Calculated properties

[r2SCAN+SOC] copper tin sulfide Cu2SnS3 (Imm2), (010) facet, t_film = 22.8 Å: electron work function = 4.85 eV
[HISS] Ag2GaBS4 (I-4): theoretical E_gap = 3.38 eV
[HISS] Co3Pd2Ni3 (P3m1) (remark: doubtful: the cells may be in different spin or electronic states, so their differences needn't come from the stated change): DOS within ~0.4 eV of EF = 0.296 states/eV per atom, spin polarization near EF = -26.92 %, largest local spin magnetic moment μ_spin = 2.116 Bohr magnetons
[GGA-PBEsol] zirconium molybdenum silicide Zr2MoSi2 (P4/mbm): bulk modulus = 176 GPa
[r2SCAN+D3(BJ)] In3Ga5Se4S4 (Pm), sheet, 1 layer (remark: doubtful): EA = 3.94 eV
[rVV10] Br2Se2Zr (P-1), free-standing 2D crystal, thickness 1 layer: EA = 4.54 eV
[PET-OMat-S (machine-learned potential)] cerium palladium antimonide CePdSb (P63/mmc): elastic stiffness constant C44 = 31.32 GPa, Poisson's ratio (Voigt–Reuss–Hill average) = 0.314, speed of sound (longitudinal, polycrystalline) = 3.686 km/s, shear sound speed (polycrystalline) = 1.918 km/s, θD from elastic constants = 219.5 K
[r²SCAN] NbRuRhAl intermetallic (P4mm), (110) facet, t_film = 8.5 Å: nearest-neighbor distance averaged over all atoms = 2.560 Å, extent of the slab's atomic coordinates along the surface normal = 6.787 Å, minimum distance between any two atoms = 2.515 Å
[MACE-MPA-0 (machine-learned potential)] Au2Cu3 intermetallic (P4/m), Ag substitutional on Au (AgAu), site fraction 1/12: substitutional energy = 0.28 eV
[v2-sregTM] S2Sc6SeTe3 (010) (C2/m), t_film = 17.4 Å: electron work function = 3.27 eV
[r²SCAN] Ti6ZnGa intermetallic (Pm-3): DOS within ~0.4 eV of EF = 1.072 states/eV per atom
[GGA-PBEsol] Ni7PdPt8 (I4/mmm), middle pair: DOS within ~0.4 eV of EF = 1.520 states/eV per atom, spin polarization near EF = -31.11 %, total spin magnetic moment of the cell = 14.56 Bohr magnetons, largest local spin magnetic moment μ_spin = 0.709 Bohr magnetons, E(pair) − E(isolated defects) = -0.003 eV
[r²SCAN] C2NZr3 (10-10) (P-3m1), t_film = 8.5 Å: DOS within ~0.2 eV of EF = 0.554 states/eV per atom
[MACE-MPA-0 (machine-learned potential)] Au3Br2ClTe6 (P1) (remark: doubtful: it includes the strain energy of another functional's geometry): enthalpy of mixing ΔH_mix from the Cm end members AuTe2Cl and AuTe2Br = 0.342 meV atom⁻¹
[GGA-PBEsol] Pt3Ag intermetallic (R-3m), (11-20) facet, t_film = 6.9 Å: γ_surf = 2.06 J m-2
[HSE] Li2Na2OS3Zr (Cm) (remark: doubtful: the cell and its end members may not have kept one structure): enthalpy of mixing ΔH_mix from the C2/m end members Na2Li2ZrO4 and Na2Li2ZrS4 = -2.018 meV atom⁻¹
[GGA-PBEsol] Mo4GaS8 (F-43m), W substituting for Mo, 6.25% W: DOS within ~0.4 eV of EF = 0.523 states/eV per atom
[MGGAC] CSi6Sn5 (C2): theoretical E_gap = 0.40 eV
[r2SCAN+SOC] CaLaInSn intermetallic (F-43m), neutral interstitial Sn (Sn_i), supercell of 32 atoms: DOS within ~0.4 eV of EF = 0.576 states/eV per atom
[PET-OMAD-S (machine-learned potential)] Sr2AgB2S6 (C2/m): Γ-point frequency of the computational cell's topmost phonon branch = 897.6 cm^-1
[GGA-PBEsol] indium manganese iodide InMnI3 (C2/m), (001) facet, t_film = 10.6 Å (remark: not the ground state): total magnetic moment per atom = 1.00 μ_B/atom
[vdW-DF2] ScZrIn intermetallic (I4mm), (100) facet, t_film = 4.9 Å (remark: doubtful: it includes the strain energy of another functional's geometry): γ_surf = 1.22 J m-2
[GGA-PBEsol] La4RhO7 (C2/m), neutral La interstitial, 36-atom cell, from the pure elements: formation energy = -1.25 eV
[r²SCAN] NiCu2Al2 intermetallic (R-3m), Li substitutional on Ni (LiNi), site fraction 1/7: substitutional energy = -0.31 eV
[LDA] Cd2SeTe (Cm): theoretical widest gap in the density of states around EF = 0.289 eV, theoretical gap between the highest occupied and lowest unoccupied levels = 0.289 eV
[PET-OMAD-S (machine-learned potential)] Cl2HRb3 (P-3m1): formation energy = -1.37 eV per atom
[r²SCAN] lanthanum ruthenium silicide La2Ru5Si4 (Fmmm), neutral interstitial H atom (H_i), supercell of 33 atoms: maximum host-atom displacement = 0.091 Å
[HSE] As2O8SrZr (C2/m): theoretical E_gap = 5.47 eV
[HLE16] AlPS4 (C2/m), free-standing 2D crystal, 3 layers thick: EA = 5.26 eV
[HSE] V2Pd5 intermetallic (C2/c), (100) facet, t_film = 12.1 Å: total magnetic moment per atom = 0.69 μ_B/atom
[optB88-vdW] titanium tin platinum selenide TiSnPt2Se8 (P3m1), Al substitutional on Sn (AlSn), site fraction 1/4: DOS within ~0.4 eV of EF = 0.318 states/eV per atom
[TASK] La2PdGa intermetallic (P4/mmm) (remark: doubtful): DOS within ~0.2 eV of EF = 0.493 states/eV per atom